Crystal  Space group  Functional  Result
CaYMg6  Amm2  DFT (r2SCAN)  average Bader charge of Ca 1.22 e; average Bader charge of Y 1.03 e; average Bader charge of Mg -0.37 e
Pd8Pt2Te  C2/m  DFT (r2SCAN)  CIELAB lightness 86; redness (a*) 0.00; CIELAB yellow-blue coordinate b* 4; C*$_{ab}$ 4